Simulation summary

O-covered TiN(111) (1 ML O in the sites the next N layer would occupy), 1/3 of the O carrying H, reaction O-H* + MoO2Cl2 → O-MoO2Cl* + HCl at a full inhibitor layer of trimethoxy(propyl)silane (bound by Si(nPr)(OMe)3 + H* → SiC5H13O2* + CH4O; 1.8 per nm²), surface cell area 1.62 nm² / optB88-vdW//r²SCAN+rVV10 (remark: not checked against measurements; from a constrained structure, not a true saddle; other bonds change too; the products lie above the transition state) / ΔE_TS (vs. separated reactants): -0.28 eV / inhibitor-induced shift in transition-state energy (inhibited minus uninhibited surface, each at its best site): 0.08 eV